DFT results

r²SCAN gives a (110) film of ScPt (thickness ~14 Å, Ir replacing the outermost Pt atoms) a WF of 3.87 eV.
r²SCAN gives the (112̄0) surface of Rh₃Co₄ in #160 (5.2 Å slab) a WF of 4.39 eV.
TPSS predicts that Bi on the S site (BiS) (3-fold site) in a sheet of Sc₂S₃ (scandium(III) sulfide) (1-in-21 replacement) (remark: doubtful) has a WF of 5.42 eV.
GGA-PBEsol predicts that the (10-10) surface of V2CrB6 in P6/mmm (13.3 Å film) has a WF of 5.38 eV.